First-principles data

rev-vdW-DF2 predicts that C diffusion in Ru (bulk) (remark: the same calculation in r2SCAN missed its lab check) has an activation energy for interstitial C migration of 1.46 eV.

r²SCAN gives wz-CdS (P6_3mc) with 2.78% In substitution on the Cd sublattice, 5.5×10²⁰ cm⁻³ (ordered neutral dopants, undoped-host lattice (r2SCAN+rVV10), site sym. 3m) (remark: not checked against measurements) an average In nearest-neighbor distance of 2.505 Å, a shortest bond length around In of 2.504 Å, a d_max(In–NN) of 2.509 Å, a displacement of the In atom from its ideal lattice site of 0.00 Å and an average nearest-neighbor distance of the replaced atom in the undoped crystal of 2.534 Å.

binary-encounter-Bethe (BEB) theory on G0W0 levels//ωB97X-D3(BJ) predicts that gaseous CuCp(PH3) (name: (cyclopentadienyl)(phosphine)copper) (remark: not checked against measurements) has a total electron-impact ionization cross section Q_ion(8 eV) of 0.196 Å², a total electron-impact ionization cross section Q_ion(10 eV) of 0.926 Å², a total electron-impact ionization cross section Q_ion(12 eV) of 1.87 Å², a total electron-impact ionization cross section Q_ion(15 eV) of 3.98 Å², a total electron-impact ionization cross section Q_ion(20 eV) of 8.11 Å² and a total electron-impact ionization cross section Q_ion(30 eV) of 14.2 Å².

r²SCAN+rVV10//rev-vdW-DF2 gives the reaction Mo(CH3)F5* → MoF5* + CH3* on Mo(111) (remark: the same calculation in rev-vdW-DF2 missed its lab check; a lower path, on which other bonds change too, may exist; only an estimate, as no saddle converged) an energy barrier for the surface reaction from the adsorbed initial state of 1.38 eV.

r²SCAN predicts that a substitutional Pt impurity at the Ga site (Pt_{Ga}) in GaAs (ground-state configuration in each charge state) (remark: the spin is unsure) has an isotropic elastic dipole in charge state 0 (positive for lattice expansion) of 0.1 eV.

r²SCAN on HSE06 geometries predicts that a substitutional Hf impurity at the Zr site paired with a substitutional Cl impurity at the O site (Hf_{Zr}–Cl_{O}) in monoclinic ZrO2 (space group P21/c) (charge 0, spin 1/2, on the O site with 3 Zr at a mean 2.09 Å, about C1 symmetry, nucleus: Hf with 6 O at 2.03 to 2.34 Å and 1 Cl at 2.42 Å, part of the defect, 4.63 Å from the atom with the most spin) (remark: hardly checked against measurements for such a metal; the isotropic part lacks core polarization) has an A_iso(¹⁷⁷Hf) of 1.26 MHz and a ¹⁷⁷Hf dipolar HFC A_dip (A∥ = A_iso + 2A_dip) of 0.13 MHz.

ωB97M-V/SMD//B3LYP-D4 with no outer waters predicts that the aqueous conversion of [Hf(HPO4)(H2PO4)(OH)3(H2O)]²⁻ (distorted octahedral, singlet, ligand bound by 2 phosphoryl O, protonated at phosphoryl O ×3) to [Hf(H2PO4)2(OH)4]²⁻ (octahedral, singlet, ligand bound by 2 phosphoryl O, protonated at phosphoryl O ×4) (balanced by liquid water; ligand, in any protonation state: phosphate) (remark: not checked against measurements) has a ΔG°(25 °C) of 7.6 kJ mol⁻¹.

r²SCAN predicts that an O atom (bonded to 2 In and 1 Ga; 3.55 Å from the defect) at an O vacancy with one H 4.0 Å away (charge -1; as H on metal; the missing O was bonded to 2 In and 2 Zn; the metals nearest to the vacant site are Ga at 1.6 Å, In at 1.6 Å, Zn at 2.1 Å, Ga at 3.2 Å and Zn at 3.4 Å) in amorphous In-Ga-Zn-O (In:Ga:Zn = 3:1:1) (remark: such values missed their lab check; a learned potential made the glass; it may ionize in a larger cell; metals trap two of the electrons, and in HSE06 such forms are almost never as stable as charge +1) has an oxygen-17 quadrupolar coupling C_Q of 5.34 MHz and a quadrupolar asymmetry parameter η_Q of 0.71.

HSE06 gives N adsorbed on free-standing single-layer GaSe (remark: a charge is only barely stable) a charge state with the lowest formation energy at midgap E_F of 0.00 e, a maximum stable charge state of 1 e and a lower limit of the stable charge-state range of -1 e.

HSE06 gives a vacant O site paired with a Zn-on-Ga antisite (Va_{O}–Zn_{Ga}) in InGaZnO4 (space group P2/m) (Ga and Zn ordered in rows, charge 0, spin 1/2, on the O site with 2 Ga and 2 Zn at a mean 1.99 Å, about Cs symmetry, nucleus: O with 1 Zn at 1.97 Å and 3 In at 2.17 to 2.18 Å, 1.97 Å from the atom with the most spin, mean of 2 alike) (remark: this charge is never the stable one) a net p-electron spin within the atom's projector augmented-wave sphere of 0.024 electrons.

LAK ΔSCF on r²SCAN geometries gives the O atom (of those within 4 Å) whose 1s level changes most at an O vacancy holding one H (charge +1) in gallium zinc oxide (amorphous, 2 Ga per 1 Zn) (remark: not checked against measurements; a learned potential made the glass; without the cell's charged background, about 0.2 eV higher per unit of positive charge; some sites include a lasting rearrangement of the glass) a chemical shift of the O 1s binding energy with respect to its average in the defect-free film, averaged over the 4 O atoms bound to 1 Ga and 2 Zn of -0.23 eV.

ωB97X-D3(BJ) gives the protolytic elimination of H2 from RhH(CO)4 + CH3SH to form Rh(CH3S)(CO)4 in the gas phase a d(Rh–S) of the new bond in the first product of 2.38 Å, a first-product Mayer bond order for the newly created Rh–S bond of 0.94, a Hirshfeld partial charge on the Rh atom of the first product of 0.20 e, a second-product H–H separation for the newly formed bond of 0.76 Å and a MBO of the newly formed H–H bond in the second product of 1.00.

r²SCAN+rVV10 gives Janus monolayer Si2SeTe of SnS type with Si–Se in the top sublayer and Si–Te in the bottom sublayer (coherent polarization switching at fixed lattice, s = path length over all atoms) (remark: not checked against measurements) a polar metal displacement u_armchair at s = 0.16 Å of 0.39 Å, a polar metal displacement u_armchair at s = 0.3 Å of 0.28 Å, a polar metal displacement u_armchair at s = 0.47 Å of 0.14 Å, a polar metal displacement u_armchair at s = 0.63 Å of 0.01 Å, a polar metal displacement u_armchair at s = 0.78 Å of -0.09 Å and a polar metal displacement u_armchair at s = 0.96 Å of -0.22 Å.

r²SCAN molecular dynamics predicts that the recoil ejection of F from the surface of non-crystalline HfO2 bearing 6.7 OH nm⁻², then with F in place of OH at 3.3 nm⁻² (single recoil event of 9.932 eV, F knocked outward at 0° to the surface normal, starting 1.93 Å below the highest atom, 2 F-Hf bonds to the substrate, 1.19 nm² supercell at 0 K) (remark: the fragment may still share charge with the slab where its flight was stopped; a learned potential made the glass) has a local magnetic moment in the atomic spheres of the F at 48.13 fs of 0.28 μ_B, a local magnetic moment in the atomic spheres of the F at 58.63 fs of 0.33 μ_B and a local magnetic moment in the atomic spheres of the F at 69.13 fs of 0.36 μ_B.

BEEF-vdW on rev-vdW-DF2 geometries predicts that an ordered monolayer of the carboxylic acid C12H24O2 (R-COOH → RCOO* + ½ H2, R = undecyl) on bare Ag(111) (5.56 molecules per nm², 2 per cell) (remark: this kind of calculation missed its lab check; such changes were mostly too negative) has a WF shift vs. uncoated substrate of 0.00 eV.

HISS gives V_O plus 2 N replacing 2 neighboring O, near the a-HfO2/a-SiO2 heterointerface (z = 1.2 Å into amorphous HfO2, with z = 0 at interface 1) (remark: one site in one model; a nearby site is lower; a lower state of another sort isn't counted; the same calculation in HSE06 missed its lab check) an E_t − E_v (0/-1), a-HfO2 of 4.86 eV.

LAK on r²SCAN geometries gives a Ga atom (neighbours O at 1.81, 1.89 and 1.90 Å; H at 1.61 Å; nearest metal In at 3.02 Å; 1.61 Å from the defect) at an O vacancy holding one H (charge 0; as H on metal; the missing O was bonded to 2 In and 2 Ga; nearest metals In at 1.8 Å, Ga at 2.1 Å, In at 2.5 Å, Ga at 2.9 Å and In at 3.0 Å) in amorphous In-Ga oxide (In:Ga = 2:1) (remark: not checked against measurements; a learned potential made the glass; it may ionize in a larger cell; the isotropic part lacks core polarization; this form is never the stable one in HSE06) an a_iso for ⁶⁹Ga of 323 MHz, a principal ⁶⁹Ga hyperfine coupling constant of smallest magnitude of 303 MHz, a ⁶⁹Ga HFC tensor principal value of intermediate magnitude of 305 MHz and a ⁶⁹Ga hyperfine principal value (largest in magnitude) of 361 MHz.

G0W0@ωB97X-D3(BJ)//ωB97X-D3(BJ) predicts that gaseous WO2H(OiPr) (name: hydrido(isopropoxo)dioxotungsten) (remark: not checked against measurements) has an electron binding energy of occupied level 1, numbered downward from the highest with degenerate levels taken together of 11.2 eV, an electron binding energy of occupied level 2, numbered downward from the highest with degenerate levels taken together of 11.5 eV, an electron binding energy of occupied level 3, numbered downward from the highest with degenerate levels taken together of 11.7 eV, an electron binding energy of occupied level 4, numbered downward from the highest with degenerate levels taken together of 12.2 eV, an electron binding energy of occupied level 5, numbered downward from the highest with degenerate levels taken together of 12.9 eV and an electron binding energy of occupied level 6, numbered downward from the highest with degenerate levels taken together of 13.3 eV.

transition-state theory on RPBE//r²SCAN+rVV10 predicts that the etch step (*Ge)(*GeH)2Ge(OH) + H2O(g) + NH3(g) → (*Ge)(*GeH)Ge(OH)2 + *GeH2 + NH3(g) (H2O breaking the Ge-Ge chain bond, with NH3 as the proton's relay) on Ge(110), with one H on each top Ge atom (1.36 nm² cell) (remark: r2SCAN+rVV10 missed its lab check on barriers) has a log10(k/s⁻¹) for barrier crossing from the adsorbed state at 25 °C of -27.0 and a log10(k/s⁻¹) for barrier crossing from the adsorbed state at 250 °C of -10.5.

RPBE-D3//r²SCAN+rVV10 gives WCl5 on bare tetragonal rutile SnO2(110) (coverage 0.78 per nm², reacted: split into WCl4 (on O and Sn) and Cl (on Sn), 1 W-Cl bond opened) (remark: not checked against measurements; electrons probably enter the slab's conduction band, so it's sensitive to the cell and method; depends on the slab's thickness; other products may be lower) a reactive adsorption energy from the gas (negative if exothermic) of -3.00 eV.

GGA-PBEsol gives the band of the Si-O stretch of OH bonded to Si (mixed with the bend of OH bonded to Si; motion of the slab's own bonds; the lower in wavenumber of 2 such; 3 modes per cell) at the reacting site before the step O-SiMe3* + [AlMe2(OiPr)]2 → O-Al2Me3(OiPr)2* + SiMe4 (earlier: SiMe3(NMe2) binds at O-H and loses NMe2 as HNMe2) on OH-terminated α-cristobalite SiO2(101) with 4.9 single Si-OH groups per nm² (A_cell = 1.6 nm²) a bond length averaged over the stretching bonds of 1.640 Å.

HSE06 on HSE06+D3(BJ) geometries gives an O atom (bonded to 1 O at 1.46 Å and 3 Hf at 2.09 to 2.29 Å; 1.5 Å from the defect's centre; 2.4 Å into the amorphous HfO2 from the interface) at an O dangling bond (backed by three Hf) (charge +1; 1.5 Å into the amorphous HfO2 from the interface) in a stack of 1L WS2 covered by amorphous HfO2 (remark: one small model of the interface; the defect has rebonded away from its first site) an oxygen partial atomic charge (IAO scheme, ground state) of -0.42 e.

rev-vdW-DF2 predicts that the band of the symmetric C-H stretch of CH3 bonded to C (4 modes per cell) at the reacting site after the step Si-H* + Ir(acac)3 → Si-Ir(acac)2* + Hacac on (2×1)-reconstructed Si(100) surface with each dimer atom capped by a single H (A_cell = 1.2 nm²) (remark: the product may have lower forms) has a harmonic band position averaged over modes with intensities as weights of 2938 cm-1.

r²SCAN-D4/SMD//B3LYP-D4 predicts that F⁻ attack on the Si-Si bond of SiH3-SiH3 in aqueous solution (silicon cluster model) (no additional explicit waters, 1 M etchant, associative pathway) (remark: this method missed its lab check; the change with temperature is unreliable; rough, as its top isn't a saddle; with so few waters the barrier may be far off) has a log10 of the reaction rate per bond in 1/s from the Eyring equation at 80 °C with 1 M etchant of 6.8.